Simulation summary

Co3Ni (space group Pmmn, #59) was studied in r²SCAN (remark: doubtful: it includes the strain energy of another functional's geometry), where its formation energy from the elements equals -0.03 eV per atom.

the SrSn4(110) surface (space group Cmcm, #63) (4.6 Å thick film) was studied in GGA-PBEsol, where its electronic DOS in a window of about ±0.2 eV centered on the Fermi energy equals 0.313 states/eV per atom.

Within HSE, the In_Mg defect in SrCa3Mg (space group Pm-3m, #221) (1-in-6 replacement) is found to have an electronic DOS in a window of about ±0.4 eV centered on the Fermi energy of 0.787 states/eV per atom.

ZrNb2MoS8 (space group P3m1) was studied in rVV10, where its unit-cell parameter a equals 3.393 angstrom and its c lattice constant equals 24.61 angstrom.